DFT results

Task: estimate the r²SCAN on r²SCAN+rVV10 geometries result for a surface Si atom (bonded to 3 Si, and to C of the adsorbate; 0.3 Å below the adsorbate-free surface's top heavy atom) beside reacted AlHMe2 (split into CH4Al (on Si) and CH3 (on Si)) on clean (100) surface of silicon with p(2×2) ordering of buckled dimers (coverage 0.85 per nm²) (remark: other products may be lower).
Answer: ground-state QTAIM charge of Si 0.66 e and Bader charge on Si in the core-hole state, including the charge of the hole -0.70 e

Q: What does r2SCAN give for C_{Si}–H_{i} in beta-Si3N4 (P6_3/m, No. 176) (charge -3, atom: Si with 4 N at 1.73 to 2.08 Å and 1 C at 2.00 Å, 2.0 Å from the defect)?
A: The Si Bader charge q (ground state) is 3.02 e and the change in Si Bader charge relative to the perfect crystal is -0.06 e.

Q: What does r2SCAN give for Zr on Si's site next to a vacancy of O in α-quartz SiO2 (P3221) (charge 0, atom: Si with 3 O at 1.65 to 1.66 Å, 1.5 Å from the defect) (remark: the vacancy's electrons may be shared out unevenly)?
A: The Si Bader charge q (ground state) is 1.99 e and the change in Si Bader charge relative to the perfect crystal is -1.24 e.

Q: What does r2SCAN give for N_{O}–Si_{Zr} in monoclinic ZrO2 (charge +3, on the O site with 3 Zr at 2.05 to 2.16 Å, atom: Si with 4 O at 1.71 to 1.80 Å and 1 N at 1.82 Å, part of the defect)?
A: The Si Bader charge q (ground state) is 3.15 e.

Task: estimate the r²SCAN on r²SCAN+rVV10 geometries result for a Si atom (bonded to 3 H and N) of intact adsorbed SiH3(NMe2) on bare (110) face of RuAl (coverage 1.00 per nm²) (remark: at best metastable, as a reacted form is lower).
Answer: ground-state QTAIM charge of Si 2.70 e, Bader charge on Si in the core-hole state, including the charge of the hole 1.83 e and adsorbate Bader electron gain in the core-hole state (overstates charge transfer) 0.47

Task: estimate the r²SCAN on r²SCAN+rVV10 geometries result for a Si atom (bonded to 3 Cl and Si, and to O and Ru of the surface) of intact adsorbed Si2Cl6 on 0.25 ML O(hcp)/Ru(0001)-(2×2) (coverage 0.99 per nm²) (remark: at best metastable, as a reacted form is lower).
Answer: ground-state QTAIM charge of Si 2.12 e, Bader charge on Si in the core-hole state, including the charge of the hole 1.31 e and adsorbate Bader electron gain in the core-hole state (overstates charge transfer) 1.06

Task: estimate the r²SCAN on r²SCAN+rVV10 geometries result for a surface Si atom (bonded to 4 Ni and Si, and to S of the adsorbate; level with the adsorbate-free surface's top heavy atom) beside intact adsorbed COS on pristine NiSi(010) in the Pnma setting with b as the smallest lattice parameter (coverage 0.89 per nm²) (remark: the thin slab distorts; the surface is metastable, as it has a lower form).
Answer: ground-state QTAIM charge of Si 0.75 e and Bader charge on Si in the core-hole state, including the charge of the hole -0.08 e

Q: What does r²SCAN on r²SCAN+rVV10 geometries give for a Si atom (bonded to N and 3 C; one of 2 alike) of intact adsorbed SiMe3(NHSiMe3) on bare Mo(110) (coverage 0.89 per nm²) (remark: the hole is probably overscreened in this small cell)?
A: The Bader charge on Si in the core-hole state, including the charge of the hole is 2.08 e and the adsorbate Bader electron gain in the core-hole state (overstates charge transfer) is 0.45.